Computed values

| Crystal | Symmetry | lab value | Functional | Remark | Result |
|---|---|---|---|---|---|
| CuEuSi | P6₃/mmc, No. 194 | - | r²SCAN | - | formation energy -0.49 eV per atom |
| RbPdCrF6 | Imma | - | r2SCAN+U | - | volume 15.8 Å³ per atom |
| B₂F₂HgO₃ | Cm, No. 8 | - | r2SCAN+rVV10 | - | formation energy -2.25 eV per atom |
| MnRhSi | Pnma | - | PBE | - | density 7.48 g/cm³; energy above competing phases 27 meV/atom; cohesive energy 5.29 eV/atom; states at Fermi level 0.54 per eV per atom |
| PbS | P2₁/m, No. 11 | PbS (rocksalt, Fm-3m): smallest direct gap = 0.41 eV (300 K) | r²SCAN | - | calculated least direct gap 1.68 eV |
| Rb2PtTe2 | Immm | - | HSEsol | - | calculated band gap 1.66 eV |
| O₈Ta₂W | Pmma, No. 51 | - | r2SCANh | - | calculated least direct gap 3.37 eV; calculated band gap with spin-orbit coupling 2.68 eV; density 7.86 g/cm³; energy above competing phases 10 meV/atom |
| O₉Si₂V₂ | P3̄m1, No. 164 | - | PBE | - | density 2.16 g/cm³; cohesive energy 6.20 eV/atom |
| Co₂O₃Sr | Cmcm, No. 63 | - | r2SCAN+U | - | density 5.59 g/cm³ |
| IrTe2Br | Cmcm | - | HSE06 | - | calculated least direct gap 1.36 eV |
| Cs2AlH3 | P63mc | - | r²SCAN | - | electronic permittivity by r2SCAN 4.33 |
| Bi₃LaLu₂ | P6₃/mcm, No. 193 | - | r²SCAN | - | volume 33.0 Å³ per atom |
| Li₅N₃Ni₃ | P6̄2m, No. 189 | - | r²SCAN | - | bulk modulus 83 GPa |
| benitoite (BaO₉Si₃Ti) | - | - | G0W0 with the Bethe-Salpeter equation (from r2SCAN) | - | calculated optical gap by G0W0 and the Bethe-Salpeter equation 4.51 eV; energy of the lowest direct exciton by G0W0 and the Bethe-Salpeter equation 4.54 eV; calculated binding energy of the exciton that the optical gap counts 1.65 eV |
| BBeLaO₄ | P6₃, No. 173 | - | r²SCAN | - | formation energy -3.17 eV per atom |
| Au₂Er₂In | P4/mbm, No. 127 | - | r²SCAN | 4f moments left out | net magnetic moment 0.00 μB per atom |
| Bi₂F₇Rb | P1, No. 1 | - | r2SCAN+rVV10 | - | volume 17.0 Å³ per atom |
| Ga₂Se₂Te | I4₁md, No. 109 | - | HSEsol | - | calculated least direct gap 2.62 eV; density 5.01 g/cm³; energy above competing phases -14 meV/atom |
| KIrS2 | R-3m | - | HSE06 | - | calculated band gap 2.33 eV |
| Li5NCl2 | R-3m | - | r²SCAN | - | shear modulus 30 GPa; Young's modulus 72 GPa |
| FeMnO₅V | C2/c, No. 15 | - | a study of an altermagnet's splitting in HSE06 (with r2SCAN's k-mesh correction) | from a coarse k-mesh | mean altermagnetic splitting in HSE06 0.119 eV |
| CsNa₂Sb | Fm3̄m, No. 225 | - | HSEsol | - | volume 31.7 Å³ per atom |
| Co₃O₆Re | P1̄, No. 2 | - | r2SCAN+U | - | largest atomic moment 2.58 μB; magnetisation 0.00 T; lead of parallel spins over the best other order -1 meV per magnetic atom |
| CsLuTe₂ | I4/mcm, No. 140 | - | r2SCAN+rVV10 | - | net magnetic moment 0.00 μB per atom |